compound & symmetry & case & method & remark & surface energy [J/m2] \\
\hline
(110) orthorhombic Ca$_{23}$ZnSn$_4$O$_{32}$ surface & Cmmm, #65 & - & r²SCAN & - & 0.78 \\
(211) cubic Ti$_3$Zn$_3$O surface & Fd-3m, #227 & - & r²SCAN & - & 1.86 \\
(100) cubic Ho$_3$AlN surface & Pm-3m, #221 & - & r²SCAN & - & 1.26 \\
(111) monoclinic Sr$_2$InRuO$_6$ surface & P2$_1$/c, #14 & - & r²SCAN & - & 1.29 \\
(30-2) monoclinic Sc$_2$Ti$_3$Si$_4$ surface & P2$_1$/c, #14 & - & r2SCAN+rVV10 & - & 2.16 \\
(21-31) rhombohedral Gd$_3$YO$_6$ surface & R-3, #148 & - & r²SCAN & - & 1.23 \\
Ti3GeC2 & P63/mmc & (20-21) surface & r2SCAN+rVV10 & - & 2.43 \\
(100) cubic Mg$_3$NiO$_4$ surface & Pm-3m, #221 & - & r²SCAN & - & 1.12 \\
Zn15Be16SnTe32 & I-4m2 & (100) surface & r²SCAN & - & 0.29 \\
(210) orthorhombic Ba$_3$MoN$_4$ surface & Pbca, #61 & - & r²SCAN & - & 0.73 \\
(111) monoclinic Bi$_7$Al$_8$W(BO$_3$)$_{16}$ surface & C2, #5 & - & r²SCAN & perhaps lowered by a distortion & 0.83 \\
Y2InSn3 & Cmmm & (010) surface & r²SCAN & - & 0.75 \\
(010) orthorhombic Sr$_2$HfS$_4$ surface & Pbca, #61 & - & r²SCAN & - & 0.51 \\
(211) tetragonal Fe$_5$Pt$_4$ surface & I4/mmm, #139 & - & r²SCAN & - & 2.05 \\
(11-3) monoclinic tristrontium tungstate surface & P2$_1$/c, #14 & - & r²SCAN & - & 0.94 \\
(132) monoclinic Li$_2$Mg$_6$Al surface & C2/m, #12 & - & r²SCAN & perhaps lowered by a distortion & 0.64 \\
(301) tetragonal Ta$_2$NbB$_2$ surface & P4/mbm, #127 & - & r²SCAN & - & 3.39 \\
(110) tetragonal Hg$_4$Te$_3$Se surface & I-42m, #121 & - & r2SCAN+rVV10 & - & 0.27 \\
(201) monoclinic Pd$_{13}$Al$_2$ surface & C2/m, #12 & - & r²SCAN & - & 1.50 \\
(10-10) hexagonal thallium(I) arsenate surface & P6$_3$, #173 & - & r²SCAN & - & 0.15 \\
(11-1) monoclinic Rh$_{16}$Pt$_7$Ge surface & Cm, #8 & - & r²SCAN & - & 2.31 \\
ScNiGe & Pnma & (210) surface, no spin & r²SCAN & - & 1.68 \\
(11-20) apatite-type barium chlorophosphate surface & - & - & r²SCAN & - & 0.74 \\
(101) tetragonal Al$_2$TeS$_2$ surface & I4$_1$md, #109 & - & r²SCAN & may be polar & 0.74 \\
MgAuIn & F-43m & (110) surface & r2SCAN+rVV10 & - & 1.02 \\
Na3SbTe3 & P213 & (210) surface & r2SCAN+rVV10 & - & 0.38 \\
(0001) rhombohedral BiSb$_3$Te$_6$ surface & R3m, #160 & terminated at a different atomic plane & r2SCAN+rVV10 & - & 0.17 \\
(111) monoclinic Y$_5$Ru$_2$ surface & C2/c, #15 & - & r²SCAN & - & 1.08 \\
(105) tetragonal UCo$_2$Si$_2$ surface & I4/mmm, #139 & - & r²SCAN & - & 1.99 \\
LaNd3Ga4O12 & Pm & (12-1) surface & r²SCAN & - & 1.32 \\
(10-11) rhombohedral platinum monoboride surface & R-3m, #166 & - & r²SCAN & - & 1.89 \\
(001) monoclinic GaSi$_3$C$_3$N surface & Pm, #6 & - & r²SCAN & may be polar & 2.46 \\